First-principles data

Calculations on Mo2S8TaW in Pmm2, #25 (ε = +3.6% along [100], all other strain components zero) with DFT (PBE) yield a mean density of states in a window of roughly ±0.4 eV centred on EF of 0.213 states/eV per atom.
Calculations on TiWO5 in I4mm (on the lattice of SnWO5) with r2SCAN meta-GGA (remark: doubtful) yield a hole conductivity effective mass (directional harmonic mean) of 1.551 m0.
Calculations on C2Nb2Sr in P2/m, #10 (ε_biax = -3% in the (001) plane, all other strains zero) with PET-OMat-S (machine-learned potential) yield an energy difference ΔE with respect to the unstrained lattice of 26.54 meV per atom and a ⟨σ∥⟩ (tension positive) of -8.614 GPa.
Calculations on SeTeZn2 in R3m, #160 with DFT (PBEsol) yield a lattice parameter a of 4.145 Å, a c-axis lattice parameter of 81.08 Å, a mass density of 5.572 g/cm^3 and an average nearest-neighbor distance ⟨dNN⟩ of 2.502 Å.